With RPA+rSE@PBEsol//r2SCAN+rVV10, we obtain for HfCl4 adsorbed on α-cristobalite SiO2(101) with 4.9 OCH3 per nm² (coverage 0.61 per nm², intact) (remark: not checked against measurements; distant slab atoms move, so it may depend on the cell's size) an adsorption energy (negative if bound) of -1.17 eV.
Calculations on the cyclo[CH₂CH₂CH₂CH₂CH₂] ring adsorbed on Si-terminated PtSi(011) (b < a < c setting) with RPBE//rev-vdW-DF2 (remark: the same calculation in rev-vdW-DF2 missed its lab check) yield an adsorption energy E_ads (negative = bound) of 0.26 eV and a formation energy ΔEf with respect to gaseous CH₄ and H₂ of 4.36 eV.